DFT results

Task: estimate the r2SCAN+rVV10 result for KInPu2Cl8 (P2/m).
Answer: m_h at 18° to [001] 1.4 m₀, m_h* (18° from a*) 6.7 m₀ and hole effective mass along the b axis 17 m₀

Q: What does r2SCAN+rVV10 shifted to the HSE06 gap give for NbOIBr2 (C2)?
A: The refractive index n along [010] at λ = 589 nm is 2.72, the 589 nm index of refraction with vibration direction approximately normal to (100) is 2.72 and the n(589 nm) at 8° from c is 3.36.

Q: What does DFT-r2SCAN give for FeRuRh2Ir4 (P4/mmm)?
A: The elastic constant C11 is 486 GPa, the elastic constant C12 is 237 GPa, the elastic constant C13 is 220 GPa, the elastic constant C33 is 473 GPa, the elastic constant C44 is 218 GPa and the elastic constant C66 is 232 GPa.

Task: estimate the DFT-r2SCAN result for Sr3Rh2Pd2As4 (P-3m1).
Answer: volume-specific absorption cross-section σ_abs/V of a small sphere in H₂O (400–700 nm) 26 μm²/μm³ and volume-specific absorption cross-section σ_abs/V of a small sphere in H₂O (700–1350 nm) 8.6 μm²/μm³